DFT results

oxygen interstitial close to the amorphous Al2O3/amorphous SiO2 interface (2.0 Å into the amorphous Al2O3 from interface 1, bonded to 3 Al at charge +2, bonded to 4 Al at charge -2) was studied in r²SCAN (remark: one site in one model; the glass itself may hold the carrier; includes a wider rearrangement of the stack; the defect moves or rebonds away from this site; not converged with the cell's size; an unsure charge correction; the same calculation in HSE06 missed its lab check), where its ε(+1/-2) − E_VBM, a-Al2O3 equals 0.32 eV.